First-principles data

| Compound | Space group | Theory | Result |
|---|---|---|---|
| CaY2Au4In intermetallic | R-3m | DFT (r2SCAN) | mean atoms-in-molecules (AIM) basin volume for Ca 12.6 Å3; mean atoms-in-molecules (AIM) basin volume for Y 15.2 Å3; mean atoms-in-molecules (AIM) basin volume for Au 28.0 Å3; mean atoms-in-molecules (AIM) basin volume for In 21.0 Å3 |
| C12H12N2O16Yb2 | P-1 | r²SCAN+rVV10 | mean atoms-in-molecules (AIM) basin volume for N 10.5 Å3; mean atoms-in-molecules (AIM) basin volume for H 4.6 Å3; mean atoms-in-molecules (AIM) basin volume for Yb 11.8 Å3; mean atoms-in-molecules (AIM) basin volume for C 5.9 Å3; mean atoms-in-molecules (AIM) basin volume for O 15.6 Å3 |